DFT results

1. cubic boron arsenide, hydrogen interstitial defect (H_i), total magnetization (μB): 1 for q = 0, 0 for q = -1, metastable minimum for q = 0: r²SCAN (remark: such values missed their lab check) effective phonon frequency ħΩ for charge state 0 in the 0/-1 configuration coordinate diagram 27 meV, ΔE_rel at q = -1, initial geometry q = 0 0.40 eV, HR factor, q = -1, starting at the q = 0 geometry 12, effective phonon frequency ħΩ for charge state -1 in the 0/-1 configuration coordinate diagram 34 meV, FWHM at 0 K of the luminescence from electron capture by a centre of charge 0 0.26 eV
2. zinc-blende ZnS [F-43m], S on Zn's site, net spin 1 μB at charge +1 and 0 μB at charge 0: r²SCAN (remark: one vibration describes it poorly; such values missed their lab check) effective phonon frequency ħΩ for charge state +1 in the +1/0 configuration coordinate diagram 12 meV, HR factor, q = 0, starting at the q = +1 geometry 31, effective phonon frequency ħΩ for charge state 0 in the +1/0 configuration coordinate diagram 20 meV
3. HZO (HfZrO4) [Pc], lanthanum atom occupying a zirconium lattice site (La_Zr), net spin moment: 3 μB for charge +2, 2 μB for charge +1: DD-r²SCAN (remark: the same atoms are lower as another defect; the spin is unsure; such values missed their lab check) effective phonon frequency ħΩ for charge state +2 in the +2/+1 configuration coordinate diagram 26 meV, ΔE_rel at q = +1, initial geometry q = +2 1.41 eV, HR factor, q = +1, starting at the q = +2 geometry 42, effective phonon frequency ħΩ for charge state +1 in the +2/+1 configuration coordinate diagram 29 meV, FWHM at 0 K of the luminescence from electron capture by a centre of charge +2 0.55 eV
4. wurtzite gallium nitride [P63mc], lithium-germanium pair (Li_Ga–Ge_Ga), net spin moment: 2 μB for charge +1, 1 μB for charge 0: DD-r²SCAN (remark: such values missed their lab check) effective phonon frequency ħΩ for charge state +1 in the +1/0 configuration coordinate diagram 36 meV, ΔE_rel at q = 0, initial geometry q = +1 0.75 eV, HR factor, q = 0, starting at the q = +1 geometry 15, effective phonon frequency ħΩ for charge state 0 in the +1/0 configuration coordinate diagram 44 meV